Calculated properties

When AuCuGd₂Ge₂ (Cm) is calculated with r2SCAN, the density is 9.72 g cm⁻³, the cohesive energy (E_coh) is 4.65 eV atom⁻¹ and the electronic density of states at the Fermi level N(E_F) is 0.168 per eV per atom.
We ran HSE06 on YLuF₆ (P2₁/m) and found that its theoretical E_g is 10.2 eV.
When Mn₃Br₅ (P2₁/m) is calculated with r2SCAN+U (remark: the magnetic order is undecided), the net magnetization is 0.0 Bohr magnetons per atom.
When AuFeS₂ (I4̄2d) is calculated with r2SCAN, the theoretical E_g is 0.3 eV.
We ran PBE on otavite (CdCO₃) and found that its formation enthalpy is -1.4 eV atom⁻¹. As measured, CdCO3 (R-3c) has a formation enthalpy of -750.6 kJ/mol.
When Ta₂LaO₆ (C2/c) is calculated with r2SCAN, the density is 8.06 g cm⁻³, the energy relative to competing phases is 100 meV per atom, the cohesive energy (E_coh) is 7.32 eV atom⁻¹ and the electronic density of states at the Fermi level N(E_F) is 0.13 per eV per atom.
When rhombohedral Ca₃SiO₅ is calculated with r2SCAN, the formation enthalpy is -3.3 eV atom⁻¹. In the lab, Ca3SiO5 (R3m) shows a formation enthalpy of -2929 kJ/mol (hatrurite, 298 K).
When AlSn2PO6 (P-31c) (start: r²SCAN) is calculated with G₀W₀@r2SCAN, the smallest direct energy gap from single-shot GW with r²SCAN orbitals and eigenvalues is 4.37 eV and the energy of the minimum direct gap above E_g in r²SCAN-based G₀W₀ is 1.64 eV.
We ran r2SCAN+rVV10 with independent particles and HSE06's gap, where absorption reaches 1 per μm on Lu₂LiRbS₄ (R3̄m) (gap: HSE06, wavelength: 589, thickness: 500) (remark: by direct transitions alone, 0.97 eV above the indirect gap) and found that its E(α = 1 μm⁻¹) is 4.08 eV.
We ran r2SCAN+U on V₄LiO₈ (I4̄m2) and found that its density is 3.99 g cm⁻³ and its energy relative to competing phases is 91 meV per atom.
We ran r2SCAN on Zn₃Ag₄Ca₆ (Cmmm) and found that its formation enthalpy is -0.2 eV atom⁻¹.
When Ni₄TaHf₂ (I4/mmm) is calculated with r2SCAN, the largest atomic magnetic moment is 0.17 μB, the volume magnetization μ_0M is 0.00 T, the Fermi-level spin polarization magnitude is 0.0 % and the min(E_non-FM) − E_FM is -1.5 meV per magnetic atom.
When FeNaO₂ (Fd3̄m) is calculated with r2SCAN+U, the formation enthalpy is -1.4 eV atom⁻¹. In the lab, FeNaO2 (phase not stated) shows a formation enthalpy of -706.1 kJ/mol (298.15 K).
When Fe₆TiSi₃ (R3m) is calculated with r2SCAN, the density is 7.17 g cm⁻³, the cohesive energy (E_coh) is 4.99 eV atom⁻¹ and the electronic density of states at the Fermi level N(E_F) is 0.149 per eV per atom.
When MoLiO₂ (Fd3̄m) is calculated with r2SCAN+U+rVV10, the average volume per atom is 10 Å³ per atom.
When GaNiMg (Cmcm) is calculated with r2SCAN, the formation enthalpy is -0.3 eV atom⁻¹.